Within PBEsol, ordered ZnS0.5Se0.5 (P-4m2) is found to have a formation energy of -0.74 eV/atom.
YGa2AlO6 (Cm) was studied in PBE (remark: doubtful: it includes the strain energy of another functional's geometry), where its formation energy equals -2.50 eV/atom.
In3Ga3As4Sb2 (P3m1) was studied in PET-OMat-S (machine-learned potential), where its formation energy equals -0.18 eV/atom.
Within PBEsol, ordered Mg0.5Cd0.5Sn4Se5 (P3m1) is found to have a formation energy of -0.38 eV/atom.
Li2AsTaO6 (R3) was studied in LDA, where its formation energy equals -2.40 eV/atom.
AlTaO4 (P-6m2) was studied in MACE-MPA-0 (machine-learned potential) (remark: doubtful: it includes the strain energy of another functional's geometry), where its formation energy equals -2.17 eV/atom.
Within revPBE, CoNi4Si10 (R-3m) is found to have a formation energy of -0.33 eV/atom.
Within WC, Fe4Co5Ni (P4/mmm) (remark: doubtful: it includes the strain energy of another functional's geometry) is found to have a formation energy of 0.00 eV/atom.
Within PBE, ordered Mg0.375Cd0.625O (Pm) is found to have a formation energy of -1.58 eV/atom.
Within LDA, ordered Sn0.5Ge0.5Se (P4/mmm) is found to have a formation energy of -0.30 eV/atom.
HfVP2 (Imm2) was studied in PBEsol, where its formation energy equals -0.99 eV/atom.
Within PET-OMat-S (machine-learned potential), V2TaTiC4 (C2/m) is found to have a formation energy of -0.62 eV/atom.
Within LDA, Ta3Co3Ge2Si (P-6) (remark: doubtful: it includes the strain energy of another functional's geometry) is found to have a formation energy of -0.52 eV/atom.
Within PBEsol, Ge3HfF10 (Pmmm) (remark: doubtful: it includes the strain energy of another functional's geometry) is found to have a formation energy of -2.46 eV/atom.
Within PBEsol, Ti3GeO8 (C2) is found to have a formation energy of -2.71 eV/atom.
Within PBEsol, HfTi2NbSi8 (Amm2) is found to have a formation energy of -0.62 eV/atom.
Within r2SCAN, NbMo3Se8 (P-6m2) (remark: doubtful: it includes the strain energy of another functional's geometry) is found to have a formation energy of -0.78 eV/atom.
Within PBEsol, Mo3Cr3Sn2 (R32) is found to have a formation energy of 0.15 eV/atom.
AgCrSSe (R3m) was studied in PBE, where its formation energy equals -0.35 eV/atom.
Within r2SCAN, TaNbP2 (Cm) is found to have a formation energy of -1.06 eV/atom.
Ta6C5 (C2/m) was studied in r2SCAN, where its formation energy equals -0.75 eV/atom.
CoMnSSe (R3m) was studied in PET-OMat-S (machine-learned potential) (remark: doubtful), where its formation energy equals -0.27 eV/atom.
Lu2Pd2Sn (P4/mbm) was studied in PET-OMat-S (machine-learned potential), where its formation energy equals -0.94 eV/atom.
Within PBEsol, Ba3Hf3Al2 (P-4m2) is found to have a formation energy of 0.42 eV/atom.
Ti4Ni3P8 (P-4m2) was studied in r2SCAN (remark: doubtful: it includes the strain energy of another functional's geometry), where its formation energy equals -0.85 eV/atom.
Within PBEsol, IrCuAl (F-43m) is found to have a formation energy of 0.06 eV/atom.
RuAg (Cmmm) was studied in revPBE (remark: doubtful: it includes the strain energy of another functional's geometry), where its formation energy equals 0.65 eV/atom.
Within PBE, ordered ReS0.5Se1.5 (P3m1) (remark: doubtful: it includes the strain energy of another functional's geometry) is found to have a formation energy of -0.11 eV/atom.
ordered InP0.75As0.25 (R-3m) was studied in SevenNet-0 (machine-learned potential), where its formation energy equals -0.05 eV/atom.
NbWMo2S8 (P3m1) was studied in rev-vdW-DF2 (remark: doubtful: it includes the strain energy of another functional's geometry), where its formation energy equals -1.12 eV/atom.
Within PET-MAD-S 1.6 (machine-learned potential), CdZn6Se3Te4 (R3m) is found to have a formation energy of -0.67 eV/atom.
Within PBEsol, In2O2Te (I4/mmm) (remark: doubtful: it includes the strain energy of another functional's geometry) is found to have a formation energy of -0.90 eV/atom.